First-principles data

MnIr5 (P2/m), (100) surface, ending in half a plane of Mn over Ir; DFT-r2SCAN; m$_{loc}$ of the uppermost Mn sites 4.06 μB
NiRh4Al3 (P4/mmm), (101) surface, ending in half a plane of Al over 2 Rh; DFT-r2SCAN; m$_{loc}$ of the uppermost Ni sites 0.92 μB
CoNi$_{8}$ (I4/mmm), (301) face, CoNi$_{8}$-terminated, with CoNi$_{8}$ beneath; DFT-r2SCAN; m$_{loc}$ of the uppermost Ni sites 0.85 μB; m$_{loc}$ of the uppermost Co sites 2.06 μB
CaMnF$_{6}$ (Fm$\bar{3}$m), (111) face, terminated by half a plane of Ca, with 3 F beneath; r2SCAN+U; m$_{loc}$ of the uppermost Mn sites 2.42 μB
LaCoZn$_{2}$ (Cmcm), (001) face, Zn-terminated, with LaCo beneath; DFT-r2SCAN; m$_{loc}$ of the uppermost Co sites 0.02 μB
sarcopside-type nickel(II) phosphate, (100) slab, outermost layer O, subsurface NiPO2; r2SCAN+U; m$_{loc}$ of the uppermost Ni sites 1.70 μB
calcite-type FeBO3 (R-3c), (10-11) surface, ending in half a plane of Fe over O; r2SCAN+U; m$_{loc}$ of the uppermost Fe sites 3.68 μB
half-Heusler YbPdBi, (100) face, terminated by half a plane of Pd, with YbBi beneath; r2SCAN+rVV10; m$_{loc}$ of the uppermost Yb sites 0.36 μB